We ran HSE06 on the (100) facet of LiCl in P4_2/mnm, No. 136 (d_slab = 13.1 Å) and found that its surface energy is 0.16 J/m². When the (001) facet of PtCu5Zn6 in Immm, No. 71 (d_slab = 5.7 Å) is calculated with PBEsol, the surface energy is 1.53 J/m². We ran BLYP on the (001) facet of VCoSi in Pnma, No. 62 (d_slab = 13.5 Å) (remark: doubtful: it includes the strain energy of another functional's geometry) and found that its surface energy is 2.38 J/m². We ran MACE-MPA-0 (machine-learned potential) on the (001) facet of VPd2NiGe2 in P-4m2, No. 115 (d_slab = 19.9 Å) and found that its surface energy is 0.87 J/m². When the (11-20) facet of RuNi2Cu in R3m, No. 160 (d_slab = 3.8 Å) is calculated with PET-OMat-S (machine-learned potential), the surface energy is 2.28 J/m². We ran HISS+SOC on the (010) facet of ordered GaP0.75Sb0.25 in Cm, No. 8 (d_slab = 7.9 Å) (remark: doubtful: it includes the strain energy of another functional's geometry) and found that its surface energy is 0.75 J/m². We ran MACE-MPA-0 (machine-learned potential) on the (100) facet of Mn2Pd6Ag in C2/m, No. 12 (d_slab = 8.2 Å) (remark: not the ground state) and found that its surface energy is 1.61 J/m². When the (100) surface of Au9Sn in C2/m (9.3 Å film) is calculated with HSE06 (remark: doubtful: it includes the strain energy of another functional's geometry), the surface energy is 0.95 J/m². We ran r2SCAN on the (010) facet of Pb3SeTe2 in C2/c, No. 15 (d_slab = 13.4 Å) and found that its surface energy is 0.29 J/m². When the (001) facet of CaMg4Au2 in P4_2/mnm, No. 136 (d_slab = 4.4 Å) is calculated with r²SCAN+SOC (remark: doubtful: it includes the strain energy of another functional's geometry), the surface energy is 0.91 J/m². When the (100) facet of ZrRu2Si2 in I4/mmm, No. 139 (d_slab = 6.1 Å) is calculated with r²SCAN+SOC, the surface energy is 2.53 J/m². We ran r2SCAN on the (110) facet of NbRh in Pmma, No. 51 (d_slab = 5.1 Å) and found that its surface energy is 2.55 J/m². We ran r²SCAN+rVV10 on the (100) facet of ordered Ta0.5Nb0.5N in Imm2, No. 44 (d_slab = 8.7 Å) (remark: doubtful: it includes the strain energy of another functional's geometry) and found that its surface energy is 3.87 J/m². When the (010) facet of La3Co2Ge4 in C2/m, No. 12 (d_slab = 8.3 Å) is calculated with HISS (remark: doubtful: it includes the strain energy of another functional's geometry), the surface energy is 1.39 J/m². When the (10-10) facet of Ca2MgS3 in P-3m1, No. 164 (d_slab = 10.1 Å) is calculated with r2SCAN, the surface energy is 1.18 J/m². When the (100) facet of ordered PbS0.2Se0.8 in I4/m, No. 87 (d_slab = 9.6 Å) is calculated with N12 (remark: doubtful: it includes the strain energy of another functional's geometry), the surface energy is 0.21 J/m².